DFT results

vdW-DF2 run on AsH3 on the bare tungsten (110) surface, coverage 0.88 per nm², intact (remark: at best metastable, as a reacted form is lower in r2SCAN+rVV10) finished: closest bonding distance of adsorbate As to surface W = 2.73 Å